First-principles data

According to DFT (r2SCAN), CsKPb2Br6 [Amm2] has a formation enthalpy of -1.59 eV atom⁻¹. According to TM, Pt2Cu [Cmcm] (remark: doubtful: it includes the strain energy of another functional's geometry) has a formation enthalpy of -0.10 eV atom⁻¹. According to SevenNet-l3i5 (machine-learned potential), In2Ga2ZnCuO8 [Pm] has a formation enthalpy of -1.47 eV atom⁻¹. At the DFT (r2SCAN) level, Mn6SiGe3 [R3m] shows a formation enthalpy of -0.10 eV atom⁻¹.